[HSE06] α-aluminum oxide (R-3c, no. 167), calcium-on-aluminum substitution complexed with an yttrium-on-aluminum substitution, ground-state configuration in each charge state (remark: the supercell may bias an open shell's anisotropy; not checked against measurements): ε(0/-1) − E_VBM at ΔV/V = -1.5% (hydrostatic) = 1.210 eV, ε(0/-1) − E_VBM at ΔV/V = +1.5% (hydrostatic) = 1.177 eV, thermodynamic transition level ε(0/-1) relative to the valence band maximum under -2% biaxial strain in the (001) plane = 1.221 eV, thermodynamic transition level ε(0/-1) relative to the valence band maximum under +2% biaxial strain in the (001) plane = 0.985 eV, defect level E(0/-1) − E_v in the most stable orientation, uniaxially stressed along [100] to -1% strain = 1.206 eV, defect level E(0/-1) − E_v in the most stable orientation, uniaxially stressed along [100] to +1% strain = 1.174 eV
[HSE06] 4H-SiC (P63mc), B on Si's site next to Sc on Si's site, in its lowest form at each charge (remark: the pair may not be bound; not checked against measurements): ε(-1/-2) − E_VBM at ΔV/V = -1.5% (hydrostatic) = 1.520 eV, ε(-1/-2) − E_VBM at ΔV/V = +1.5% (hydrostatic) = 1.462 eV, thermodynamic transition level ε(-1/-2) relative to the valence band maximum under -2% biaxial strain in the (001) plane = 1.483 eV, thermodynamic transition level ε(-1/-2) relative to the valence band maximum under +2% biaxial strain in the (001) plane = 1.315 eV, defect level E(-1/-2) − E_v in the most stable orientation, uniaxially stressed along [100] to -1% strain = 1.433 eV, defect level E(-1/-2) − E_v in the most stable orientation, uniaxially stressed along [100] to +1% strain = 1.438 eV
[HSE06] sinoite (disilicon dinitride oxide), fluorine-on-oxygen substitution complexed with a fluorine-on-oxygen substitution, ground-state configuration in each charge state (remark: the pair may not be bound; its two charges lie on unlike sites or axes; not checked against measurements): ε(+2/0) − E_VBM at ΔV/V = -1.5% (hydrostatic) = 3.276 eV, ε(+2/0) − E_VBM at ΔV/V = +1.5% (hydrostatic) = 3.324 eV, thermodynamic transition level ε(+2/0) relative to the valence band maximum under -2% biaxial strain in the (001) plane = 3.249 eV, thermodynamic transition level ε(+2/0) relative to the valence band maximum under +2% biaxial strain in the (001) plane = 3.430 eV, (+2/0) charge transition level above the VBM at -1% strain under uniaxial stress along [100] = 3.272 eV, (+2/0) charge transition level above the VBM at +1% strain under uniaxial stress along [100] = 3.311 eV
[HSE06] baddeleyite (zirconium dioxide), gallium-on-zirconium substitution complexed with a gallium-on-zirconium substitution, ground-state configuration in each charge state (remark: its two charges lie on unlike sites or axes; not checked against measurements): ε(0/-2) − E_VBM at ΔV/V = -1.5% (hydrostatic) = 1.586 eV, ε(0/-2) − E_VBM at ΔV/V = +1.5% (hydrostatic) = 1.601 eV, thermodynamic transition level ε(0/-2) relative to the valence band maximum under -2% biaxial strain in the (001) plane = 1.668 eV, thermodynamic transition level ε(0/-2) relative to the valence band maximum under +2% biaxial strain in the (001) plane = 1.560 eV, (0/-2) charge transition level above the VBM at -1% strain under uniaxial stress along [100] = 1.629 eV, (0/-2) charge transition level above the VBM at +1% strain under uniaxial stress along [100] = 1.548 eV
[HSE06] β-gallium(III) oxide (C2/m, no. 12), calcium-on-gallium substitution complexed with a lithium-on-gallium substitution, ground-state configuration in each charge state (remark: the supercell may bias an open shell's anisotropy; not checked against measurements): ε(-1/-2) − E_VBM at ΔV/V = -1.5% (hydrostatic) = 2.216 eV, ε(-1/-2) − E_VBM at ΔV/V = +1.5% (hydrostatic) = 2.170 eV, thermodynamic transition level ε(-1/-2) relative to the valence band maximum under -2% biaxial strain in the (001) plane = 2.168 eV, thermodynamic transition level ε(-1/-2) relative to the valence band maximum under +2% biaxial strain in the (001) plane = 2.139 eV, (-1/-2) charge transition level above the VBM at -1% strain under uniaxial stress along [100] = 2.167 eV, (-1/-2) charge transition level above the VBM at +1% strain under uniaxial stress along [100] = 2.215 eV
[HSE06] indium(III) phosphide, manganese-on-indium substitution, ground-state configuration in each charge state: ε(0/-1) − E_VBM at ΔV/V = -1.5% (hydrostatic) = 0.129 eV, ε(0/-1) − E_VBM at ΔV/V = +1.5% (hydrostatic) = 0.115 eV, E_v-referenced 0/-1 charge-state transition energy at -2% biaxial strain in the (001) plane, most favourable orientation = 0.126 eV, E_v-referenced 0/-1 charge-state transition energy at +2% biaxial strain in the (001) plane, most favourable orientation = 0.082 eV, defect level E(0/-1) − E_v in the most stable orientation, uniaxially stressed along [110] to -1% strain = 0.118 eV, defect level E(0/-1) − E_v in the most stable orientation, uniaxially stressed along [110] to +1% strain = 0.110 eV
[HSE06] silicon, gallium substitutional complexed with a tin substitutional, ground-state configuration in each charge state (remark: the pair may not be bound): ε(0/-1) − E_VBM at ΔV/V = -1.5% (hydrostatic) = 0.219 eV, ε(0/-1) − E_VBM at ΔV/V = +1.5% (hydrostatic) = 0.226 eV, E_v-referenced 0/-1 charge-state transition energy at -2% biaxial strain in the (001) plane, most favourable orientation = 0.169 eV, E_v-referenced 0/-1 charge-state transition energy at +2% biaxial strain in the (001) plane, most favourable orientation = 0.096 eV, defect level E(0/-1) − E_v in the most stable orientation, uniaxially stressed along [110] to -1% strain = 0.184 eV, defect level E(0/-1) − E_v in the most stable orientation, uniaxially stressed along [110] to +1% strain = 0.209 eV
[HSE06] rhombohedral LAO, calcium-on-lanthanum substitution, ground-state configuration in each charge state (remark: rough, as the host's stress is far from linear; the supercell may bias an open shell's anisotropy; not checked against measurements): ε(0/-1) − E_VBM at ΔV/V = -1.5% (hydrostatic) = 0.268 eV, ε(0/-1) − E_VBM at ΔV/V = +1.5% (hydrostatic) = 0.275 eV, thermodynamic transition level ε(0/-1) relative to the valence band maximum under +2% biaxial strain in the (001) plane = 0.268 eV, defect level E(0/-1) − E_v in the most stable orientation, uniaxially stressed along [100] to -1% strain = 0.194 eV, defect level E(0/-1) − E_v in the most stable orientation, uniaxially stressed along [100] to +1% strain = 0.261 eV